## Mo6SrSe4S4 (P1), (001) face, top layer half a layer of Sr, then Se and MoSeS and, on the other side, top layer half a layer of Sr, then Se and MoS
r²SCAN results
surface energy averaged over both terminations: 0.54 J m⁻²
mean tensile surface stress averaged over in-plane directions: 0.2 N/m

## calcium cyanamide (R-3m), Cu at an interstitial site
r2SCAN with HSE06 band edges results
remark: further charges may be stable
(+/-) defect level above the top of the valence band: 3.33 eV
(+/-) defect level below the bottom of the conduction band: 1.49 eV

## SrPd2GaAl (P4/nmm), (001) surface, ending in half a plane of Sr over Pd and, on the other side, ending in half a plane of Sr over Al
r²SCAN results
surface energy averaged over both terminations: 1.12 J m⁻²
mean tensile surface stress averaged over in-plane directions: 0.8 N/m

## MgV3O7 (Pnma), (100) surface, ending in Mg over 2 O, O and 2 V
r2SCAN+U results
on-site magnetic moment μ of the outermost V atoms: 0.75 Bohr magnetons

## Zn2SrF6 (P-31m), (10-10) face, top layer half a layer of SrF2, then Zn
r²SCAN results
outward displacement of the outermost F atoms relative to the slab centre: -0.04 Å
outward displacement of the outermost Sr atoms relative to the slab centre: -0.59 Å

## Sr3MgPtO6 (R-3c), Pt vacancy, in the growth that favours it most
r2SCAN with HSE06 band edges results
formation energy (E_F = E_g/2): 2.21 eV

## Sn9TiO20 (C2/m), substitutional Sb on the Sn site, Wyckoff site 4i, x = 0.4, y = 0, z = 0.9
HSE06 results
(+/0) defect level above the top of the valence band: 3.25 eV
(+/0) defect level below the bottom of the conduction band: 0.02 eV

## LiTlHPO3 (C2), Tl vacancy
r2SCAN+rVV10 with HSE06 band edges results
remark: further charges may be stable
(-/2-) defect level above the top of the valence band: 4.94 eV
(-/2-) defect level below the bottom of the conduction band: 0.20 eV

## indium monotelluride (R3m), substitutional Sb on the Te site, 3a (0, 0, 0.49)
DD-RSH-CAM results
(0/-) defect level above the top of the valence band: 0.03 eV
(0/-) defect level below the bottom of the conduction band: 1.22 eV

## Al5Ir6Mn (Cmmm), (001) face, top layer half a layer of Al, then 3 Ir
r²SCAN results
isotropic surface stress f (tensile positive): 3.1 N/m

## 24R-SiC (R3m), interstitial C
r2SCAN with HSE06 band edges results
N_unpaired (q = +2): 0.00
N_unpaired (q = +1): 1

## Ca3IrC3N3 (P63/m), (11-20) face, top layer N (out of CN), then Ca (out of CaC), N, C (out of CaC), Ca, C (out of CN) and CaN
r²SCAN results
outward displacement of the outermost N atoms relative to the slab centre: 0.03 Å

## CsNiCl3-type cesium cadmium bromide
r2SCAN+rVV10 with HSE06 band edges results
remark: only lower bounds
p-type Fermi-level pinning energy relative to the valence band maximum: 0.03 eV
n-type pinning energy below the conduction band minimum: 0.85 eV

## anatase (titanium dioxide), Ag at an interstitial site
r2SCAN with HSE06 band edges results
remark: further charges may be stable
N_unpaired (q = +3): 0.00
N_unpaired (q = +2): 1
N_unpaired (q = +1): 0.00

## Sr3As4 (Fdd2), neutral As vacancy, site 16b at 0.09 0.5 0.0, As-rich
r2SCAN+rVV10 results
unrelaxed defect formation energy: 1.80 eV
change in total magnetization: 1 Bohr magnetons

## TaTiN2 (P4/mmm), isolated P solute atom
r²SCAN results
remark: it replaces N; with a chemical potential of -2.33 eV for the replaced atom
enthalpy of solution from the pure element: 1.26 eV